Simulation summary

formula	space group	case	method	energy relative to the unstrained cell [meV/atom]	mean in-plane stress, positive in tension [GPa]
ordered ScHf$_{2.5}$Zr$_{0.5}$N$_4$	I4/mmm	-1% biaxial strain in the (110) plane	MACE-MPA-0 (machine-learned potential)	4.222	-5.978